crystal, symmetry, theory, result
vanadium tungsten nitride (VWN3), "C2/c, No. 15", r²SCAN, E_f -0.67 eV atom⁻¹
beryllium nickel aluminum oxide (Be4Ni3Al5O16), "P1, No. 1", HSE06, E (HSE06) 346 GPa; shear modulus 139.4 GPa; bulk modulus calculated with the HSE06 hybrid functional 221 GPa